Q: What does r²SCAN give for K3(CO3)F (R3m)?
A: The mass density is 2.53 g/cm³, the E_hull (compound itself excluded from the hull) is 30 meV per atom and the cohesive energy is 4.58 eV/atom.